| Compound | Symmetry | System | Method | Result |
|---|---|---|---|---|
| cubic In1 Ir1 Sb1 (111) surface | F-43m | slab: large | RPBE | DFT (RPBE) adsorption energy for C* 3.14 eV; ΔE_CH3* (RPBE) 0.92 eV; RPBE adsorption energy of C relative to that of CH3 2.22 eV |
| TbNiSn | Pnma | (101) surface | RPBE | DFT (RPBE) adsorption energy for C* 2.25 eV |
| cubic Be1 Er2 Pd6 (111) surface | Fm-3m | - | RPBE | DFT (RPBE) adsorption energy for C* 3.68 eV; ΔE_CH3* (RPBE) 0.97 eV; RPBE adsorption energy of C relative to that of CH3 2.71 eV |